Q: What does rev-vdW-DF2 give for the reaction Ir(MeCp)(chd)* + O* → Ir(cyclo[CH2CHCHCHCHCH])(MeCp)* + OH* on Ir(100) (chd: 1,3-cyclohexadiene) (remark: DFT didn't follow the whole path)?
A: The C-H distance in the transition state (breaking bond) is 1.34 Å, the H-O distance in the transition state (forming bond) is 1.28 Å, the magnitude of the transition state's imaginary frequency (rigid slab) is 1285 cm-1, the net Bader charge on the adsorbate in the transition state is -0.69 e and the zero-point correction to the forward barrier is -0.21 eV.

Task: estimate the HISS result for a Si dangling bond (backed by three Si) near the interface of HfO2 on Si(001) (0.6 Å into the Si from interface 1, the upper (001) face of Si against HfO2, total charge -1, reaction: Si-H + H in a bond of the channel → bare Si + H2) (remark: one path at one site in one model; the products have a lower arrangement; the same calculation in HSE06 missed its lab check).
Answer: reverse barrier 0.84 eV and reaction energy (final less initial state) 0.22 eV